[PET-OMat-S (machine-learned potential)] Zr-In-Cd compound Zr₅In₂Cd [I4/mmm]: lowest zone-center optical phonon frequency (negative if imaginary) = 88.49 cm^-1